| Compound | Symmetry | Functional | Rigidity modulus [GPa] | Young's modulus (Y) [GPa] | expt. |
|---|---|---|---|---|---|
| CaNiO6Si2 clinopyroxene | - | r2SCAN | 69 | 176 | - |
| potassium trimolybdate (K2Mo3O10) | C2/c | r2SCAN | 10 | 27 | - |
| Al4C5Zr2 | R-3m | r2SCAN | 138.1 | 335 | - |
| Li2SiSrTe4 | I-42m | r2SCAN | 15 | 38 | - |
| BiMg3Pd4 | R-3m | r2SCAN+rVV10 | 33 | 90 | - |
| O4Rb4Ti | P-1 | r2SCAN | 12 | 33 | - |
| Li4NiSb2O8 | P21/c | r2SCAN+U | 22 | 57 | - |
| BiNi2Y5 | I4/mcm | r2SCAN | 22 | 59 | - |
| BiCdNa | Pnma | r2SCAN+rVV10 | 13 | 34 | - |
| Ag2HgS3SeSn | Cm | r2SCAN | 14 | 38 | - |
| Ba4In2O7 | P2_1/c | r2SCAN | 29 | 76 | - |
| AgSc5S8 | F-43m | r2SCAN | 23 | 64 | - |
| Zn(C2H5N5)(CO3) | Pna21 | r2SCAN+rVV10 | 8 | 22 | - |
| dizirconium silicide (Zr2Si) | I4/mcm | r2SCAN | 96 | 232 | - |
| NdScSi | I4/mmm | r2SCAN | 49 | 120 | - |
| F5MgMn | P-1 | r2SCAN+U | 38 | 95 | - |
| BiO6Sr2Ta | C2/m | r2SCAN | 53 | 142 | - |
| Cu2HgSiTe3Se | Cm | r2SCAN+rVV10 | 24 | 63 | - |
| Ni5Si3 | P6_3/mcm | r2SCAN | 66 | 176 | Ni5Si3 (phase not stated): Young's modulus = 176.58 GPa |
| Mg2N4SiSn | I-42m | r2SCAN | 88 | 223 | - |
| Al3Ho2Si2 | C2/m | r2SCAN | 74 | 176 | - |
| PSiY2 | Cmcm | r2SCAN+rVV10 | 61 | 150 | - |
| AcHg2O | P4/nmm | r2SCAN | 14 | 39 | - |
| PbTe4Y2 | P2/m | r2SCAN+rVV10 | 24 | 59 | - |
| GaTi3N4 | Pm-3m | r2SCAN | 151 | 380 | - |
| quartz-type aluminum arsenate | - | r2SCAN | 27 | 64 | - |
| Rb2S2 | P-62m | r2SCAN+rVV10 | 8 | 22 | - |
| Al3OY6 | Cmc2_1 | r2SCAN | 29 | 74 | - |
| tantalum triselenide (TaSe3) | P2_1/m | r2SCAN+rVV10 | 27 | 69 | - |
| alpha-nickel molybdate | - | r2SCAN+U | 52 | 138 | - |
| Al4SiO8 | P-1 | r2SCAN | 102 | 258 | - |
| AlBCu2Se4 | I-4 | r2SCAN+rVV10 | 40 | 104 | - |